{"formula": "a-InGaZnO4 (low density, 4.75 g/cc)", "case": "O atom (bonded to 3 In; 3.58 Å from the defect) at interstitial H (charge -1; as H on metal; nearest metals Zn at 1.7 Å, In at 2.1 Å, Zn at 2.9 Å, In at 2.9 Å and Ga at 3.3 Å)", "xc": "HSE06 on r2SCAN geometries", "remark": "such values missed their lab check; a learned potential made the glass; usually not the lowest form at this charge", "oxygen-17 quadrupolar coupling C_Q [MHz]": 4.88}
{"formula": "amorphous In-Ga-Zn oxide (In:Ga:Zn = 1:1:4)", "case": "O atom (bonded to 1 Ga and 2 Zn; 1.90 Å from the defect) at interstitial H (charge +1; as a hydroxyl; nearest metals Zn at 2.5 Å, Zn at 2.5 Å, Zn at 2.6 Å, Zn at 2.7 Å and Ga at 3.2 Å)", "xc": "HSE06 on r2SCAN geometries", "remark": "such values missed their lab check; a learned potential made the glass", "oxygen-17 quadrupolar coupling C_Q [MHz]": 2.95}
{"formula": "amorphous In-Zn oxide (In:Zn = 1:1)", "case": "O atom (bonded to 3 In and 1 Zn; 3.29 Å from the defect) at interstitial H (charge -1; as H on metal; nearest metals Zn at 1.8 Å, In at 1.9 Å, Zn at 2.0 Å, Zn at 3.0 Å and In at 3.1 Å)", "xc": "HSE06 on r2SCAN geometries", "remark": "such values missed their lab check; a learned potential made the glass; it may ionize in a larger cell; usually not the lowest form at this charge", "oxygen-17 quadrupolar coupling C_Q [MHz]": -2.38}
{"formula": "amorphous In-Ga-Zn oxide (In:Ga:Zn = 1:3:2)", "case": "O atom (bonded to 2 Ga and 1 Zn; 2.78 Å from the defect) at an O vacancy holding one H (charge +1; as H on metal; the missing O was bonded to 1 In and 2 Ga; nearest metals Ga at 1.8 Å, In at 2.1 Å, Ga at 2.8 Å, Ga at 3.2 Å and Ga at 3.2 Å)", "xc": "HSE06 on r2SCAN geometries", "remark": "such values missed their lab check; a learned potential made the glass", "oxygen-17 quadrupolar coupling C_Q [MHz]": 5.46}
{"formula": "amorphous In-Ga-Zn oxide (In:Ga:Zn = 4:2:3)", "case": "O atom (bonded to 3 In and 1 Ga; 2.91 Å from the defect) at an O vacancy (charge +2; the missing O was bonded to 2 In, 1 Ga and 1 Zn; nearest metals Zn at 1.8 Å, Ga at 2.5 Å, In at 2.6 Å, In at 2.7 Å and Zn at 3.5 Å)", "xc": "HSE06 on r2SCAN geometries", "remark": "such values missed their lab check; a learned potential made the glass; the structure isn't a minimum in HSE06", "oxygen-17 quadrupolar coupling C_Q [MHz]": 2.58}
{"formula": "amorphous multicomponent oxide with In, Ga and Zn cations in a mole ratio of 2:1:1", "case": "O atom (neighbours Ga at 1.84 Å (which has 3 O), Ga at 1.85 Å (4 O), In at 2.32 Å (5 O); 2.38 Å from the defect) at an O vacancy holding one H (charge -1; as H on metal; the missing O was bonded to 1 In, 1 Ga and 2 Zn; nearest metals In at 1.8 Å, Zn at 2.0 Å, Zn at 2.3 Å, Ga at 2.7 Å and Ga at 3.5 Å)", "xc": "r²SCAN", "remark": "such values missed their lab check; a learned potential made the glass; it may ionize in a larger cell; metals trap two of the electrons, and in HSE06 such forms are almost never as stable as charge +1", "oxygen-17 quadrupolar coupling C_Q [MHz]": 4.27, "asymmetry ηQ of the quadrupole coupling tensor": 0.45}
{"formula": "a-Ga2O3", "case": "O atom (bonded to 3 Ga; 3.83 Å from the defect) at interstitial H (charge -1; as a hydroxyl; nearest metals Ga at 2.5 Å, Ga at 2.6 Å, Ga at 2.6 Å, Ga at 2.7 Å and Ga at 3.0 Å)", "xc": "HSE06 on r2SCAN geometries", "remark": "such values missed their lab check; a learned potential made the glass; metals trap two of the electrons, and in HSE06 such forms are almost never as stable as charge +1", "oxygen-17 quadrupolar coupling C_Q [MHz]": 5.68}
{"formula": "amorphous multicomponent oxide with In, Ga and Zn cations in a mole ratio of 5:1:3", "case": "O atom (bonded to 4 In; 3.15 Å from the defect) at an O vacancy holding two H (charge 0; as two H on metals; the missing O was bonded to 3 In and 1 Zn; nearest metals In at 2.0 Å, In at 2.5 Å, Zn at 2.5 Å, In at 2.7 Å and In at 2.8 Å)", "xc": "HSE06 on r2SCAN geometries", "remark": "such values missed their lab check; a learned potential made the glass; includes a lasting rearrangement of the glass", "oxygen-17 quadrupolar coupling C_Q [MHz]": 3.67}